With HSE06 hybrid DFT, we obtain for PtNi₂CuRu₄ (P4mm) a V/N of 13 Å³/atom.
Calculations on Sr₂Te₃ (P1̄) with HISS yield a V/N of 38 Å³/atom.